Computed values

ordered Hf0.5Zr0.5O2 (Cmmm, no. 65), Au substituting for Hf by HSE06 → shortest Au–O bond length, q = +1 2.00 Å, displacement of Au from the lattice site in charge state +1 0.01 Å, shortest Au–O bond length, q = -1 2.01 Å, displacement of Au from the lattice site in charge state -1 0.00 Å, shortest Au–O bond length, q = -2 2.15 Å, displacement of Au from the lattice site in charge state -2 0.00 Å
polar orthorhombic ZrO2, interstitial Au atom by r2SCAN → shortest Au–O bond length, q = +4 1.97 Å, shortest Au–O bond length, q = +3 1.96 Å, shortest Au–O bond length, q = +1 2.10 Å
α-Al2O3 (R-3c, no. 167), Au substituting for Al by HSE06 (remark: this charge state isn't settled) → shortest Au–O bond length, q = -1 2.03 Å, displacement of Au from the lattice site in charge state -1 0.26 Å, shortest Au–O bond length, q = -2 2.07 Å, displacement of Au from the lattice site in charge state -2 0.68 Å, shortest Au–O bond length, q = -4 2.28 Å, displacement of Au from the lattice site in charge state -4 1.09 Å
HfO2 (P42/nmc), Au on Hf's site by HSE06 (remark: this charge state isn't settled) → shortest Au–O bond length, q = -3 2.40 Å, displacement of Au from the lattice site in charge state -3 0.02 Å
beta-Ga2O3 (C2/m), Au on Ga's site, on the 4i site with 6 O neighbours at a mean 2.00 Å by r2SCAN (remark: this charge state isn't settled) → shortest Au–O bond length, q = 0 2.00 Å, displacement of Au from the lattice site in charge state 0 0.06 Å